Computed values

| Formula | Space group | Case | Theory | Remark | Result |
|---|---|---|---|---|---|
| luzonite AsCu3S4 | - | Zn_As defect, substitution level 1/5 | PBEsol | - | substitution energy -0.97 eV |
| C2N2Nb3Zr | P4/mmm | Pb_Zr defect, substitution level 1/4 | r²SCAN | - | lattice constant a 3.195 Å; lattice constant c 9.102 Å; mean distance from the doped site to its 6 nearest neighbours 2.361 Å; change in volume per atom 2.341 % |
| AsCdPSn | P1 | Se_P defect, substitution level 1/10 | HSE06 | - | calculated widest gap near the Fermi level 0.552 eV; calculated gap between filled and empty levels 0.000 eV |
| AlCoMn2 | F-43m | Sb_Co defect, substitution level 1/8 | r²SCAN | doubtful: the run may have ended in a false, metastable or unconverged electronic or spin state | lattice constant a 6.039 Å; mean distance from the doped site to its 8 nearest neighbours 2.793 Å; change in volume per atom 6.798 % |
| ZnAlGaSiAs4 | I-4 | - | HSE06 | - | bulk modulus 75 GPa |
| CsAgCl3 | I4/mmm | neutral Ag vacancy (4-fold site), 40-atom cell, from the pure elements | r²SCAN | - | defect formation energy 1.86 eV |
| A15 BiNb3 | - | Sn_Bi defect, substitution level 1/8 | BEEF-vdW | doubtful: it includes the strain energy of another functional's geometry | substitution energy -0.89 eV |
| AlLa2O6Sc | P21/c | Pb_Al defect, substitution level 1/4 | r²SCAN | - | lattice constant a 5.634 Å; lattice constant b 5.686 Å; lattice constant c 9.785 Å; mean distance from the doped site to its 6 nearest neighbours 2.230 Å; change in volume per atom 5.920 % |